Calculated properties

## LaHg2 in No. 191
revPBE+D3(BJ) results
theoretical E_gap: 0.00 eV

## V2WP3 in No. 190
PBEsol results
formation energy per atom: -0.80 eV/atom

## Ag6AsPO8 in No. 195, 12 GPa
PBE results
remark: doubtful
density of states within about 0.4 eV of the Fermi energy: 0.075 states/eV per atom

## V2CN in R-3m, on the lattice of Ti2CN
PBE results
mean nearest-neighbour distance: 2.117 Å
mean bond length between the V site and its 6 nearest neighbours: 2.147 Å

## LaRu3Si2 in P6/mmm, +1% biaxial strain in the (10-10) plane
PBE+SOC results
density of states within about 0.2 eV of the Fermi energy: 0.963 states/eV per atom

## HfVSe4 in No. 65, +3% [100] uniaxial strain
LDA results
density of states within about 0.2 eV of the Fermi energy: 0.648 states/eV per atom
spin polarisation near the Fermi level: 64.83 %
highest spin magnetic moment among all atomic sites: 0.896 Bohr magnetons

## SrInVO4 in No. 107, 7.5 GPa
PET-OMat-S (machine-learned potential) results
cell volume per atom: 12.6 Å³ per atom

## Pb2ZrSnO6 in Amm2, -1.5% biaxial strain in the (100) plane
PET-OMAD-S (machine-learned potential) results
cell volume per atom: 13.8 Å³ per atom

## PF4I in No. 129
PBE+D3(BJ) results
remark: doubtful
hole effective mass (harmonic mean over directions): 2.123 m0

## Gd9W3MoP in P63/mmc
PBE+U results
formation energy per atom: 0.02 eV/atom

## Ti4Ru5Ni in No. 123, biaxial ε_∥ = -1.5%, (110) plane
PET-OMat-S (machine-learned potential) results
ΔE vs. the undeformed cell: 7.574 meV atom⁻¹
⟨σ_∥⟩ (tension positive): -5.901 GPa

## PdPt3SiGe3 in Pm
r2SCAN results
remark: doubtful: it includes the strain energy of another functional's geometry
formation energy per atom: -0.51 eV/atom